DD-PBE0 on HSE06 geometries run on w-AlN, nearest-neighbor Zn_Al–S_N pair, charge +1, spin 1/2, about Cs symmetry, nucleus: S with 3 Al at 2.19 to 2.27 Å and 1 Zn at 2.23 Å, part of the defect, 3.22 Å from the atom with the most spin finished: ³³S nuclear quadrupole coupling constant = -3.79 MHz, Voronoi spin population of the atom = 0.045 electrons
HSE run on B4 ZnO, nearest-neighbor S_O–Cu_Zn pair, charge +1, spin 1, about Cs symmetry, nucleus: S with 1 Cu at 2.24 Å and 3 Zn at 2.29 Å, part of the defect, 2.24 Å from the atom with the most spin finished: ³³S nuclear quadrupole coupling constant = -25.1 MHz, electric field gradient asymmetry parameter = 0.04, Voronoi spin population of the atom = 0.381 electrons, s contribution to the site's PAW-sphere spin magnetisation = 0.012 electrons, site-projected net spin of p character (PAW sphere) = 0.257 electrons, integrated d spin density inside the atomic PAW sphere = -0.002 electrons